DFT results

r2SCAN+rVV10 predicts that Mo(CO)6 adsorbed on a full inhibitor layer of N,N-dimethylaniline (bound by PhNMe2 → C8H10N* + ½ H2; 2.2 per nm²), less one molecule per cell, on TiN(100) (clean surface) (1.78 nm² supercell) (remark: its electronic state is in doubt) has a closest O···Ti contact, O of the molecule to Ti of the surface of 2.11 Å, a closest C···Ti contact, C of the molecule to Ti of the surface of 2.14 Å, a h(Mo) of the precursor above the uppermost heavy atom of the unperturbed layer of -1.2 Å and a sum of the Bader net atomic charges over the adsorbed molecule of -1.29 e.